First-principles data

Task: estimate the r2SCAN+rVV10 result for the reaction Cl(g) + H* → HCl(g) (abstraction by a radical) at a surface Si atom on H-terminated 4H-SiC(11-20) (1.07 nm² supercell) (remark: other bonds change too).
Answer: qB(reacting Si, TS) 2.81 e, qB(reacting H, TS) -0.45 e and qB(reacting Cl, TS) -0.60 e

Task: estimate the r2SCAN+rVV10 result for the etch step (*N)2(*NH)SiCl + H2O(g) → (*N)2(*NH)Si(OH) + HCl(g) (H2O replacing Cl) on (0001)-oriented β-Si3N4 covered by NH2 and NH species at respective areal densities of 6.0 and 6.0 per nm² (cell area 1.50 nm²) (remark: the saddle may be that of another motion; charges from the smooth valence density).
Answer: AIM atomic charge of the reacting Si at the TS geometry 2.95 e, AIM atomic charge of the reacting Cl at the TS geometry -0.78 e, AIM atomic charge of the reacting O at the TS geometry -1.32 e and AIM atomic charge of the reacting H at the TS geometry 0.65 e